Calculated properties

trigonal AlAs$_3$GaIn (space group P3m1), (11$\bar{2}$0) slab, 8.2 Å thick film by PBE (remark: doubtful: it includes the strain energy of another functional's geometry) → surface energy 0.53 J/m2